Relaxed structures from a DFT study of these cases:
- MoOCl4 adsorbed on Ge(100)-(2×1), with one H on each dimer atom
- the reaction Ge-H* + MoOCl4 → Ge-Cl* + MoHOCl3 on Ge(100)-(2×1), with one H on each dimer atom
- the reaction MoOCl4 → MoOCl3* + Cl* on Ge(100)-(2×1), with one H on each dimer atom
- the reaction Ge-H* + MoOCl4 → Ge-MoOCl3* + HCl on Ge(100)-(2×1), with one H on each dimer atom
- the reaction Ge-H* + MoOCl4 → Ge-(MoOCl4·H)* on Ge(100)-(2×1), with one H on each dimer atom

They can include metastable forms and reference structures, such as a clean host or a free molecule. Learned potentials proposed many of the starting structures, and made any amorphous part.

A slab (Cl4Ge56H24MoO), relaxed in r2SCAN+rVV10 with the first 32 atoms held:
86
Lattice="11.3135 0 0 0 11.3135 0 0 0 30" pbc="T T F"
H 3.677 0.848 6.007
H 9.331 0.846 6
H 4.808 1.98 6.007
H 10.467 1.982 6
H 0.846 3.674 6
H 6.505 3.677 6.007
H 1.982 4.811 6
H 7.637 4.808 6.007
H 3.674 6.503 6
H 9.334 6.505 6.007
H 4.811 7.639 6
H 10.465 7.637 6.007
H 0.848 9.334 6.007
H 6.503 9.331 6
H 1.98 10.465 6.007
H 7.639 10.467 6
Ge 2.828 0 6.937
Ge 8.485 0 6.937
Ge 0 2.828 6.937
Ge 5.657 2.828 6.937
Ge 2.828 5.657 6.937
Ge 8.485 5.657 6.937
Ge 0 8.485 6.937
Ge 5.657 8.485 6.937
Ge 1.414 1.414 8.352
Ge 7.071 1.414 8.352
Ge 4.243 4.243 8.352
Ge 9.899 4.243 8.352
Ge 1.414 7.071 8.352
Ge 7.071 7.071 8.352
Ge 4.243 9.899 8.352
Ge 9.899 9.899 8.352
Ge 11.289 0.021 9.762
Ge 2.808 2.849 9.765
Ge 8.506 2.804 9.758
Ge 0.021 5.636 9.764
Ge 5.636 5.681 9.762
Ge 2.853 8.464 9.759
Ge 8.462 8.508 9.768
Ge 5.678 11.292 9.767
Ge 4.242 1.414 11.096
Ge 7.069 4.236 11.08
Ge 9.899 7.071 11.092
Ge 1.42 9.902 11.08
Ge 9.888 1.406 11.253
Ge 1.414 4.242 11.257
Ge 4.25 7.083 11.253
Ge 7.069 9.901 11.265
Ge 8.478 5.649 12.446
Ge 0.007 8.493 12.447
Ge 5.663 2.827 12.459
Ge 2.83 11.307 12.459
Ge 8.473 0.005 12.744
Ge 11.304 2.817 12.712
Ge 2.84 5.666 12.712
Ge 5.652 8.497 12.743
Ge 1.481 1.326 13.999
Ge 6.976 1.5 14.041
Ge 4.331 4.176 14
Ge 9.809 4.306 13.995
Ge 7.138 6.973 14.007
Ge 1.351 7.161 13.995
Ge 9.997 9.832 14.008
Ge 4.157 9.994 14.041
Ge 3.328 2.329 15.246
Ge 10.817 6.153 15.236
Ge 9.065 7.905 15.176
Ge 5.087 0.57 15.297
Ge 7.954 3.364 15.294
Ge 6.186 5.125 15.297
Ge 2.293 9.017 15.295
Ge 0.532 10.785 15.298
H 2.938 2.719 16.68
H 8.351 2.995 16.729
H 5.794 5.514 16.728
H 11.161 5.809 16.692
H 8.768 8.196 16.654
H 2.663 8.619 16.729
H 0.144 11.178 16.728
H 5.389 0.267 16.762
Cl 5.933 8.765 17.088
Cl 8.209 11.04 17.075
Mo 7.796 9.185 18.439
Cl 7.783 6.93 18.936
Cl 10.054 9.197 18.921
O 7.117 9.874 19.778

A slab (Cl4Ge56H24MoO), relaxed in r2SCAN+rVV10 with the first 32 atoms held:
86
Lattice="11.3135 0 0 0 11.3135 0 0 0 30" pbc="T T F"
H 3.677 0.848 6.007
H 9.331 0.846 6
H 4.808 1.98 6.007
H 10.467 1.982 6
H 0.846 3.674 6
H 6.505 3.677 6.007
H 1.982 4.811 6
H 7.637 4.808 6.007
H 3.674 6.503 6
H 9.334 6.505 6.007
H 4.811 7.639 6
H 10.465 7.637 6.007
H 0.848 9.334 6.007
H 6.503 9.331 6
H 1.98 10.465 6.007
H 7.639 10.467 6
Ge 2.828 0 6.937
Ge 8.485 0 6.937
Ge 0 2.828 6.937
Ge 5.657 2.828 6.937
Ge 2.828 5.657 6.937
Ge 8.485 5.657 6.937
Ge 0 8.485 6.937
Ge 5.657 8.485 6.937
Ge 1.414 1.414 8.352
Ge 7.071 1.414 8.352
Ge 4.243 4.243 8.352
Ge 9.899 4.243 8.352
Ge 1.414 7.071 8.352
Ge 7.071 7.071 8.352
Ge 4.243 9.899 8.352
Ge 9.899 9.899 8.352
Ge 11.292 0.021 9.764
Ge 8.506 2.808 9.765
Ge 2.807 2.853 9.759
Ge 0.024 5.636 9.762
Ge 5.636 5.678 9.768
Ge 2.851 8.462 9.767
Ge 8.461 8.506 9.759
Ge 5.678 11.29 9.762
Ge 4.245 1.42 11.081
Ge 7.071 4.242 11.097
Ge 9.893 7.069 11.081
Ge 1.414 9.899 11.091
Ge 9.899 1.415 11.257
Ge 1.426 4.251 11.253
Ge 4.244 7.07 11.265
Ge 7.062 9.887 11.253
Ge 2.836 0.007 12.447
Ge 11.306 8.478 12.447
Ge 5.65 2.829 12.46
Ge 8.484 5.663 12.46
Ge 0.01 2.84 12.711
Ge 2.84 5.653 12.745
Ge 5.66 8.473 12.745
Ge 8.474 11.303 12.711
Ge 1.504 1.351 13.994
Ge 6.982 1.48 13.999
Ge 4.337 4.157 14.042
Ge 9.834 4.331 14
Ge 7.157 6.976 14.042
Ge 1.317 7.14 14.01
Ge 9.962 9.809 13.994
Ge 4.174 9.996 14.011
Ge 7.987 3.326 15.245
Ge 2.246 9.067 15.182
Ge 0.494 10.82 15.236
Ge 5.128 0.532 15.299
Ge 3.359 2.292 15.294
Ge 6.228 5.085 15.298
Ge 10.782 6.187 15.298
Ge 9.021 7.954 15.294
H 5.519 0.144 16.729
H 2.961 2.661 16.729
H 8.378 2.936 16.679
H 11.17 5.796 16.729
H 8.652 8.353 16.728
H 2.536 8.776 16.663
H 0.146 11.166 16.691
H 5.928 5.384 16.764
Cl 3.11 5.929 17.06
Cl 5.389 8.204 17.054
Mo 3.546 7.775 18.432
Cl 3.567 10.025 18.944
Cl 1.298 7.757 18.951
O 4.25 7.075 19.752

A slab (Cl4Ge56H24MoO), relaxed in r2SCAN+rVV10 with the first 32 atoms held:
86
Lattice="11.3135 0 0 0 11.3135 0 0 0 30" pbc="T T F"
H 3.677 0.848 6.007
H 9.331 0.846 6
H 4.808 1.98 6.007
H 10.467 1.982 6
H 0.846 3.674 6
H 6.505 3.677 6.007
H 1.982 4.811 6
H 7.637 4.808 6.007
H 3.674 6.503 6
H 9.334 6.505 6.007
H 4.811 7.639 6
H 10.465 7.637 6.007
H 0.848 9.334 6.007
H 6.503 9.331 6
H 1.98 10.465 6.007
H 7.639 10.467 6
Ge 2.828 0 6.937
Ge 8.485 0 6.937
Ge 0 2.828 6.937
Ge 5.657 2.828 6.937
Ge 2.828 5.657 6.937
Ge 8.485 5.657 6.937
Ge 0 8.485 6.937
Ge 5.657 8.485 6.937
Ge 1.414 1.414 8.352
Ge 7.071 1.414 8.352
Ge 4.243 4.243 8.352
Ge 9.899 4.243 8.352
Ge 1.414 7.071 8.352
Ge 7.071 7.071 8.352
Ge 4.243 9.899 8.352
Ge 9.899 9.899 8.352
Ge 2.816 2.824 9.75
Ge 11.301 0.023 9.761
Ge 8.51 2.807 9.76
Ge 0.017 5.64 9.755
Ge 5.637 5.689 9.753
Ge 2.855 8.465 9.76
Ge 8.448 8.513 9.756
Ge 5.671 11.291 9.768
Ge 4.235 1.397 11.116
Ge 7.074 4.258 11.072
Ge 9.881 7.079 11.075
Ge 1.436 9.912 11.094
Ge 1.41 4.21 11.209
Ge 9.906 1.408 11.255
Ge 4.247 7.077 11.258
Ge 7.054 9.896 11.271
Ge 5.663 2.847 12.425
Ge 11.301 8.509 12.416
Ge 8.475 5.672 12.452
Ge 2.828 11.294 12.525
Ge 2.848 5.588 12.641
Ge -0.001 2.841 12.707
Ge 8.487 11.312 12.709
Ge 5.657 8.469 12.766
Ge 1.251 7.006 13.831
Ge 1.503 1.385 14.037
Ge 7.023 1.543 13.957
Ge 4.342 4.166 13.999
Ge 9.814 4.335 13.995
Ge 9.974 9.799 14.009
Ge 7.166 6.987 14.051
Ge 4.258 10.043 14.103
H 2.179 8.005 14.591
Ge 5.219 0.635 15.292
Ge 3.393 2.329 15.293
Ge 7.965 3.372 15.258
Ge 6.189 5.127 15.291
Ge 10.789 6.171 15.267
Ge 9.039 7.945 15.303
Ge 0.37 10.948 15.324
Ge 2.438 9.606 15.773
H 11.21 0.075 16.717
H 5.703 0.348 16.71
H 3.015 2.731 16.724
H 8.353 2.955 16.684
H 5.794 5.478 16.728
H 11.251 5.779 16.674
H 8.705 8.334 16.746
O 3.181 10.61 17.21
Cl 2.41 7.862 17.255
Cl 5.775 8.736 17.288
Mo 4.022 9.637 18.472
Cl 5.292 11.265 19.458
Cl 3.435 8.532 20.351

A slab (Cl4Ge56H24MoO), relaxed in r2SCAN+rVV10 with the first 32 atoms held:
86
Lattice="11.3135 0 0 0 11.3135 0 0 0 30" pbc="T T F"
H 3.677 0.848 6.007
H 9.331 0.846 6
H 4.808 1.98 6.007
H 10.467 1.982 6
H 0.846 3.674 6
H 6.505 3.677 6.007
H 1.982 4.811 6
H 7.637 4.808 6.007
H 3.674 6.503 6
H 9.334 6.505 6.007
H 4.811 7.639 6
H 10.465 7.637 6.007
H 0.848 9.334 6.007
H 6.503 9.331 6
H 1.98 10.465 6.007
H 7.639 10.467 6
Ge 2.828 0 6.937
Ge 8.485 0 6.937
Ge 0 2.828 6.937
Ge 5.657 2.828 6.937
Ge 2.828 5.657 6.937
Ge 8.485 5.657 6.937
Ge 0 8.485 6.937
Ge 5.657 8.485 6.937
Ge 1.414 1.414 8.352
Ge 7.071 1.414 8.352
Ge 4.243 4.243 8.352
Ge 9.899 4.243 8.352
Ge 1.414 7.071 8.352
Ge 7.071 7.071 8.352
Ge 4.243 9.899 8.352
Ge 9.899 9.899 8.352
Ge 11.293 0.02 9.763
Ge 8.509 2.806 9.763
Ge 2.807 2.854 9.761
Ge 0.024 5.636 9.758
Ge 5.634 5.679 9.766
Ge 2.85 8.463 9.765
Ge 8.46 8.507 9.762
Ge 5.678 11.29 9.758
Ge 4.239 1.409 11.081
Ge 7.071 4.241 11.089
Ge 9.906 7.075 11.081
Ge 1.413 9.897 11.091
Ge 9.899 1.412 11.257
Ge 1.423 4.257 11.252
Ge 4.241 7.07 11.263
Ge 7.058 9.892 11.253
Ge 5.651 2.823 12.449
Ge 8.495 5.659 12.445
Ge 0.006 8.477 12.459
Ge 2.832 11.31 12.454
Ge 0.015 2.836 12.705
Ge 2.822 5.673 12.743
Ge 5.638 8.493 12.738
Ge 8.477 11.298 12.711
Ge 1.5 1.343 13.991
Ge 6.978 1.469 13.993
Ge 4.29 4.139 14.014
Ge 9.846 4.333 13.993
Ge 7.174 7.019 14.007
Ge 1.335 7.168 14.044
Ge 9.97 9.811 13.995
Ge 4.139 9.983 14.038
Ge 6.253 5.06 15.125
Ge 8.009 3.306 15.233
Ge 0.501 10.813 15.244
Ge 5.121 0.529 15.288
Ge 3.349 2.285 15.298
Ge 10.792 6.183 15.293
Ge 9.034 7.952 15.294
Ge 2.257 9.055 15.304
H 5.926 5.355 16.639
H 5.517 0.154 16.723
H 2.944 2.666 16.723
H 8.33 2.984 16.698
H 11.155 5.786 16.728
H 8.644 8.339 16.725
H 0.102 11.215 16.673
Cl 3.182 5.881 16.785
H 2.564 8.752 16.768
Cl 5.441 8.165 16.902
Mo 5.142 6.25 18.23
O 6.749 6.269 18.682
Cl 4.846 4.034 18.796
Cl 4.042 7.229 19.928

A slab (Cl4Ge56H24MoO), relaxed in r2SCAN+rVV10 with the first 32 atoms held:
86
Lattice="11.3135 0 0 0 11.3135 0 0 0 30" pbc="T T F"
H 3.677 0.848 6.007
H 9.331 0.846 6
H 4.808 1.98 6.007
H 10.467 1.982 6
H 0.846 3.674 6
H 6.505 3.677 6.007
H 1.982 4.811 6
H 7.637 4.808 6.007
H 3.674 6.503 6
H 9.334 6.505 6.007
H 4.811 7.639 6
H 10.465 7.637 6.007
H 0.848 9.334 6.007
H 6.503 9.331 6
H 1.98 10.465 6.007
H 7.639 10.467 6
Ge 2.828 0 6.937
Ge 8.485 0 6.937
Ge 0 2.828 6.937
Ge 5.657 2.828 6.937
Ge 2.828 5.657 6.937
Ge 8.485 5.657 6.937
Ge 0 8.485 6.937
Ge 5.657 8.485 6.937
Ge 1.414 1.414 8.352
Ge 7.071 1.414 8.352
Ge 4.243 4.243 8.352
Ge 9.899 4.243 8.352
Ge 1.414 7.071 8.352
Ge 7.071 7.071 8.352
Ge 4.243 9.899 8.352
Ge 9.899 9.899 8.352
Ge 11.292 0.024 9.762
Ge 8.509 2.807 9.759
Ge 2.805 2.852 9.766
Ge 0.021 5.636 9.767
Ge 5.633 5.678 9.762
Ge 2.849 8.461 9.758
Ge 8.464 8.506 9.765
Ge 5.678 11.292 9.764
Ge 4.242 1.414 11.09
Ge 7.076 4.245 11.08
Ge 9.899 7.071 11.095
Ge 1.411 9.893 11.079
Ge 9.907 1.426 11.252
Ge 1.412 4.244 11.264
Ge 4.231 7.063 11.252
Ge 7.071 9.899 11.256
Ge 5.662 2.835 12.446
Ge 2.821 11.306 12.445
Ge 8.486 5.65 12.458
Ge 0.006 8.484 12.458
Ge 8.496 0.009 12.711
Ge 11.309 2.84 12.743
Ge 2.816 5.661 12.742
Ge 5.646 8.474 12.711
Ge 1.482 1.316 14.007
Ge 7.007 1.504 13.993
Ge 4.339 4.173 14.008
Ge 9.813 4.337 14.039
Ge 7.137 6.982 13.998
Ge 1.319 7.156 14.039
Ge 9.987 9.832 13.998
Ge 4.151 9.962 13.993
Ge 5.161 0.494 15.235
Ge 3.408 2.246 15.18
Ge 8.983 7.985 15.245
Ge 7.949 3.359 15.292
Ge 6.188 5.127 15.295
Ge 10.743 6.226 15.295
Ge 2.296 9.02 15.291
Ge 0.528 10.781 15.295
H 5.508 0.147 16.689
H 3.111 2.536 16.659
H 8.317 2.96 16.726
H 5.8 5.52 16.725
H 8.593 8.375 16.679
H 2.695 8.652 16.726
H 0.137 11.169 16.726
H 11.045 5.923 16.76
Cl 0.277 3.111 17.092
Cl 2.553 5.385 17.073
Mo 2.137 3.537 18.447
Cl 4.394 3.552 18.93
Cl 2.124 1.285 18.95
O 1.455 4.232 19.782

A slab (Cl4Ge56H24MoO), relaxed in r2SCAN+rVV10 with the first 32 atoms held:
86
Lattice="11.3135 0 0 0 11.3135 0 0 0 30" pbc="T T F"
H 3.677 0.848 6.007
H 9.331 0.846 6
H 4.808 1.98 6.007
H 10.467 1.982 6
H 0.846 3.674 6
H 6.505 3.677 6.007
H 1.982 4.811 6
H 7.637 4.808 6.007
H 3.674 6.503 6
H 9.334 6.505 6.007
H 4.811 7.639 6
H 10.465 7.637 6.007
H 0.848 9.334 6.007
H 6.503 9.331 6
H 1.98 10.465 6.007
H 7.639 10.467 6
Ge 2.828 0 6.937
Ge 8.485 0 6.937
Ge 0 2.828 6.937
Ge 5.657 2.828 6.937
Ge 2.828 5.657 6.937
Ge 8.485 5.657 6.937
Ge 0 8.485 6.937
Ge 5.657 8.485 6.937
Ge 1.414 1.414 8.352
Ge 7.071 1.414 8.352
Ge 4.243 4.243 8.352
Ge 9.899 4.243 8.352
Ge 1.414 7.071 8.352
Ge 7.071 7.071 8.352
Ge 4.243 9.899 8.352
Ge 9.899 9.899 8.352
Ge 11.288 0.025 9.759
Ge 2.835 2.837 9.754
Ge 8.513 2.803 9.764
Ge 11.304 5.646 9.752
Ge 5.632 5.683 9.762
Ge 2.853 8.467 9.754
Ge 8.471 8.485 9.76
Ge 5.675 11.305 9.76
Ge 4.28 1.436 11.136
Ge 7.075 4.248 11.086
Ge 9.866 7.043 11.14
Ge 1.418 9.904 11.075
Ge 1.402 4.235 11.172
Ge 7.076 9.897 11.214
Ge 9.896 1.41 11.267
Ge 4.244 7.081 11.255
Ge 2.833 0.005 12.446
Ge 0.001 8.486 12.433
Ge 5.716 2.871 12.524
Ge 8.43 5.616 12.541
Ge 2.758 5.661 12.629
Ge 0.04 2.842 12.669
Ge 5.666 8.522 12.698
Ge 8.471 11.281 12.702
Ge 4.206 4.173 13.931
Ge 1.491 1.327 13.994
Ge 9.901 4.325 14.008
Ge 1.329 7.158 13.982
Ge 9.988 9.803 13.989
Ge 4.161 9.994 14.005
Ge 7.004 1.445 14.06
Ge 7.156 7.069 14.059
Ge 5.099 0.54 15.299
Ge 3.332 2.31 15.266
Ge 8.79 2.597 15.329
Ge 5.444 5.788 15.252
Ge 10.82 6.194 15.294
Ge 9.061 7.972 15.325
Ge 2.306 9.006 15.254
Ge 0.535 10.769 15.254
H 9.876 1.499 15.474
H 4.527 6.612 16.164
H 5.457 0.164 16.743
H 2.956 2.724 16.695
Cl 6.366 4.18 16.668
H 11.232 5.805 16.715
H 2.687 8.61 16.688
H 0.162 11.142 16.696
H 8.735 8.405 16.752
Cl 9.203 3.275 17.621
Cl 6.777 7.032 18.155
Mo 7.71 4.907 18.53
Cl 9.645 6.035 19.212
O 6.98 4.223 19.837

A slab (Cl4Ge56H24MoO, net moment 0.3 μB), relaxed in r2SCAN+rVV10 with the first 32 atoms held:
86
Lattice="11.3135 0 0 0 11.3135 0 0 0 30" pbc="T T F"
H 3.677 0.848 6.007
H 9.331 0.846 6
H 4.808 1.98 6.007
H 10.467 1.982 6
H 0.846 3.674 6
H 6.505 3.677 6.007
H 1.982 4.811 6
H 7.637 4.808 6.007
H 3.674 6.503 6
H 9.334 6.505 6.007
H 4.811 7.639 6
H 10.465 7.637 6.007
H 0.848 9.334 6.007
H 6.503 9.331 6
H 1.98 10.465 6.007
H 7.639 10.467 6
Ge 2.828 0 6.937
Ge 8.485 0 6.937
Ge 0 2.828 6.937
Ge 5.657 2.828 6.937
Ge 2.828 5.657 6.937
Ge 8.485 5.657 6.937
Ge 0 8.485 6.937
Ge 5.657 8.485 6.937
Ge 1.414 1.414 8.352
Ge 7.071 1.414 8.352
Ge 4.243 4.243 8.352
Ge 9.899 4.243 8.352
Ge 1.414 7.071 8.352
Ge 7.071 7.071 8.352
Ge 4.243 9.899 8.352
Ge 9.899 9.899 8.352
Ge 11.292 0.021 9.769
Ge 8.506 2.808 9.769
Ge 2.808 2.853 9.764
Ge 0.024 5.637 9.766
Ge 5.636 5.678 9.773
Ge 2.851 8.463 9.772
Ge 8.46 8.505 9.764
Ge 5.677 11.289 9.766
Ge 4.244 1.419 11.084
Ge 7.072 4.242 11.098
Ge 9.895 7.069 11.084
Ge 1.414 9.9 11.095
Ge 9.899 1.414 11.257
Ge 1.432 4.257 11.254
Ge 4.243 7.07 11.268
Ge 7.056 9.882 11.255
Ge 2.838 0.003 12.455
Ge 5.649 2.83 12.464
Ge 8.484 5.664 12.464
Ge 11.311 8.475 12.455
Ge 0.014 2.844 12.718
Ge 8.469 11.299 12.718
Ge 2.842 5.659 12.767
Ge 5.655 8.471 12.767
Ge 1.506 1.355 13.993
Ge 6.981 1.476 13.998
Ge 9.837 4.332 13.998
Ge 1.32 7.15 14.031
Ge 9.959 9.807 13.992
Ge 4.164 9.993 14.031
Ge 4.344 4.158 14.052
Ge 7.156 6.97 14.052
Ge 7.996 3.318 15.248
Ge 2.236 9.078 15.225
Ge 0.485 10.829 15.24
Ge 5.127 0.532 15.312
Ge 3.362 2.293 15.306
Ge 6.241 5.073 15.316
Ge 10.782 6.186 15.312
Ge 9.021 7.952 15.306
H 5.526 0.149 16.74
H 2.956 2.662 16.736
H 8.398 2.915 16.674
H 11.163 5.788 16.741
H 8.651 8.359 16.736
H 2.495 8.82 16.713
H 0.119 11.195 16.684
H 5.953 5.361 16.784
Cl 3.105 5.909 16.849
Cl 5.403 8.206 16.852
Mo 3.671 7.637 18.371
Cl 1.45 7.579 19.019
Cl 3.73 9.857 19.024
O 4.478 6.828 19.562

A slab (Cl4Ge56H24MoO, net moment 0.1 μB), relaxed in r2SCAN+rVV10 with the first 32 atoms held:
86
Lattice="11.3135 0 0 0 11.3135 0 0 0 30" pbc="T T F"
H 3.677 0.848 6.007
H 9.331 0.846 6
H 4.808 1.98 6.007
H 10.467 1.982 6
H 0.846 3.674 6
H 6.505 3.677 6.007
H 1.982 4.811 6
H 7.637 4.808 6.007
H 3.674 6.503 6
H 9.334 6.505 6.007
H 4.811 7.639 6
H 10.465 7.637 6.007
H 0.848 9.334 6.007
H 6.503 9.331 6
H 1.98 10.465 6.007
H 7.639 10.467 6
Ge 2.828 0 6.937
Ge 8.485 0 6.937
Ge 0 2.828 6.937
Ge 5.657 2.828 6.937
Ge 2.828 5.657 6.937
Ge 8.485 5.657 6.937
Ge 0 8.485 6.937
Ge 5.657 8.485 6.937
Ge 1.414 1.414 8.352
Ge 7.071 1.414 8.352
Ge 4.243 4.243 8.352
Ge 9.899 4.243 8.352
Ge 1.414 7.071 8.352
Ge 7.071 7.071 8.352
Ge 4.243 9.899 8.352
Ge 9.899 9.899 8.352
Ge 11.292 0.021 9.766
Ge 2.807 2.849 9.765
Ge 8.506 2.807 9.766
Ge 0.021 5.635 9.765
Ge 5.636 5.681 9.767
Ge 2.853 8.464 9.767
Ge 8.46 8.507 9.767
Ge 5.678 11.289 9.767
Ge 4.24 1.41 11.087
Ge 7.074 4.246 11.089
Ge 9.895 7.068 11.087
Ge 1.418 9.902 11.089
Ge 9.896 1.41 11.256
Ge 1.416 4.244 11.254
Ge 4.254 7.082 11.262
Ge 7.062 9.891 11.263
Ge 5.657 2.827 12.446
Ge -0.001 8.485 12.446
Ge 8.479 5.664 12.464
Ge 2.836 11.307 12.465
Ge 11.312 2.826 12.728
Ge 2.835 5.663 12.725
Ge 8.478 11.306 12.735
Ge 5.659 8.487 12.772
Ge 1.495 1.332 14.005
Ge 6.978 1.494 14.007
Ge 4.332 4.165 13.997
Ge 9.817 4.323 14.005
Ge 1.337 7.16 13.997
Ge 9.98 9.806 14.007
Ge 7.163 6.984 14.054
Ge 4.155 9.991 14.055
Ge 5.113 0.562 15.306
Ge 3.35 2.318 15.272
Ge 7.954 3.352 15.274
Ge 6.188 5.107 15.296
Ge 10.804 6.178 15.272
Ge 9.048 7.941 15.306
Ge 2.278 9.016 15.296
Ge 0.524 10.782 15.274
Cl 5.769 8.6 16.64
H 2.955 2.72 16.7
H 8.347 2.957 16.705
H 5.779 5.423 16.733
H 11.206 5.783 16.699
H 8.734 8.33 16.75
H 2.592 8.606 16.733
H 0.128 11.175 16.705
H 5.503 0.249 16.75
O 3.96 6.798 18.455
Mo 5.101 7.938 18.826
Cl 7.162 6.878 18.9
Cl 4.043 9.999 18.896
Cl 5.13 7.969 21.114

A slab (Cl3Ge56H23MoO), relaxed in r2SCAN+rVV10 with the first 32 atoms held:
84
Lattice="11.3135 0 0 0 11.3135 0 0 0 30" pbc="T T F"
H 3.677 0.848 6.007
H 9.331 0.846 6
H 4.808 1.98 6.007
H 10.467 1.982 6
H 0.846 3.674 6
H 6.505 3.677 6.007
H 1.982 4.811 6
H 7.637 4.808 6.007
H 3.674 6.503 6
H 9.334 6.505 6.007
H 4.811 7.639 6
H 10.465 7.637 6.007
H 0.848 9.334 6.007
H 6.503 9.331 6
H 1.98 10.465 6.007
H 7.639 10.467 6
Ge 2.828 0 6.937
Ge 8.485 0 6.937
Ge 0 2.828 6.937
Ge 5.657 2.828 6.937
Ge 2.828 5.657 6.937
Ge 8.485 5.657 6.937
Ge 0 8.485 6.937
Ge 5.657 8.485 6.937
Ge 1.414 1.414 8.352
Ge 7.071 1.414 8.352
Ge 4.243 4.243 8.352
Ge 9.899 4.243 8.352
Ge 1.414 7.071 8.352
Ge 7.071 7.071 8.352
Ge 4.243 9.899 8.352
Ge 9.899 9.899 8.352
Ge 11.292 0.025 9.756
Ge 2.806 2.846 9.757
Ge 8.506 2.808 9.761
Ge 0.023 5.635 9.759
Ge 5.637 5.681 9.757
Ge 2.854 8.463 9.761
Ge 8.458 8.507 9.756
Ge 5.677 11.289 9.76
Ge 4.246 1.414 11.089
Ge 7.071 4.248 11.086
Ge 9.888 7.066 11.078
Ge 1.415 9.902 11.081
Ge 1.422 4.242 11.248
Ge 9.901 1.415 11.254
Ge 4.247 7.069 11.257
Ge 7.066 9.895 11.256
Ge 5.65 2.84 12.445
Ge 11.299 8.495 12.427
Ge 2.815 0.007 12.459
Ge 8.479 5.662 12.457
Ge 8.478 0 12.705
Ge 0.004 2.837 12.709
Ge 2.845 5.645 12.711
Ge 5.664 8.47 12.733
Ge 1.322 7.135 13.949
Ge 1.503 1.359 14.017
Ge 6.986 1.5 13.98
Ge 4.334 4.165 14.025
Ge 9.822 4.326 13.999
Ge 7.159 6.983 14.041
Ge 9.97 9.82 13.995
Ge 4.191 10 14.014
Ge 2.215 9.04 15.205
Ge 5.14 0.554 15.283
Ge 3.368 2.308 15.289
Ge 7.966 3.345 15.252
Ge 6.203 5.108 15.29
Ge 10.797 6.189 15.252
Ge 9.035 7.955 15.275
Ge 0.482 10.837 15.263
O 3.605 6.831 16.229
H 5.594 0.19 16.699
H 2.984 2.685 16.726
H 8.354 2.945 16.685
H 5.868 5.436 16.749
H 11.212 5.819 16.685
H 8.695 8.341 16.721
H 0.105 11.17 16.711
Mo 3.499 8.171 17.256
Cl 5.731 8.571 17.44
Cl 3.046 10.453 17.824
Cl 2.317 7.333 18.966

A slab (Cl4Ge56H24MoO, net moment 1 μB), relaxed in r2SCAN+rVV10 with the first 32 atoms held:
86
Lattice="11.3135 0 0 0 11.3135 0 0 0 30" pbc="T T F"
H 3.677 0.848 6.007
H 9.331 0.846 6
H 4.808 1.98 6.007
H 10.467 1.982 6
H 0.846 3.674 6
H 6.505 3.677 6.007
H 1.982 4.811 6
H 7.637 4.808 6.007
H 3.674 6.503 6
H 9.334 6.505 6.007
H 4.811 7.639 6
H 10.465 7.637 6.007
H 0.848 9.334 6.007
H 6.503 9.331 6
H 1.98 10.465 6.007
H 7.639 10.467 6
Ge 2.828 0 6.937
Ge 8.485 0 6.937
Ge 0 2.828 6.937
Ge 5.657 2.828 6.937
Ge 2.828 5.657 6.937
Ge 8.485 5.657 6.937
Ge 0 8.485 6.937
Ge 5.657 8.485 6.937
Ge 1.414 1.414 8.352
Ge 7.071 1.414 8.352
Ge 4.243 4.243 8.352
Ge 9.899 4.243 8.352
Ge 1.414 7.071 8.352
Ge 7.071 7.071 8.352
Ge 4.243 9.899 8.352
Ge 9.899 9.899 8.352
Ge 11.294 0.024 9.754
Ge 2.812 2.842 9.753
Ge 8.509 2.796 9.766
Ge 0.027 5.629 9.751
Ge 5.646 5.671 9.755
Ge 2.859 8.454 9.755
Ge 8.459 8.506 9.753
Ge 5.688 11.292 9.764
Ge 4.246 1.432 11.117
Ge 7.057 4.238 11.12
Ge 9.904 7.071 11.077
Ge 1.423 9.898 11.078
Ge 1.422 4.234 11.247
Ge 9.909 1.418 11.269
Ge 4.25 7.051 11.255
Ge 7.064 9.89 11.264
Ge 0.007 8.485 12.42
Ge 5.619 2.866 12.502
Ge 8.51 5.649 12.451
Ge 2.848 11.289 12.452
Ge 0.028 2.826 12.727
Ge 2.816 5.653 12.705
Ge 5.65 8.466 12.724
Ge 8.486 11.307 12.698
Ge 1.515 1.305 14.001
Ge 6.972 1.491 14.001
Ge 9.856 4.332 14.017
Ge 7.191 7.01 14.002
Ge 1.32 7.161 14.01
Ge 9.989 9.81 13.982
Ge 4.159 9.947 14.025
Ge 4.08 4.319 14.435
Ge 6.295 5.064 15.177
Ge 5.162 0.466 15.285
Ge 8.029 3.294 15.263
Ge 10.792 6.203 15.296
Ge 9.042 7.967 15.274
Ge 2.282 9.006 15.287
Ge 0.528 10.774 15.253
Ge 3.359 2.165 15.361
Cl 3.013 5.497 16.164
H 5.574 0.079 16.71
H 8.351 2.956 16.723
H 5.859 5.455 16.664
H 11.17 5.836 16.732
H 8.661 8.432 16.68
H 2.634 8.636 16.729
H 0.12 11.176 16.678
H 2.917 2.408 16.809
Cl 5.676 8.114 17.352
O 8.176 5.946 17.821
Mo 6.599 6.209 18.282
Cl 5.546 4.323 19.032
Cl 6.746 7.152 20.354
